First-principles data

Formula	Theory	Remark	Work of adhesion W_ad (at most 2γ_metal) [J m⁻²]
antimony (0001) on top of Ru-terminated ruthenium monosilicide (111)	r²SCAN+rVV10	-	0.43
antimony (0001) on top of tungsten disilicide (110)	r²SCAN+rVV10	-	0.72
Bi(0001) on SnO2-ended BaSnO3(001) (cubic perovskite structure)	r²SCAN+rVV10	this method failed a lab check: a work of adhesion's change between two substrates	0.73
antimony (0001) on top of tantalum hemicarbide (011̄2)	r²SCAN+rVV10	-	0.46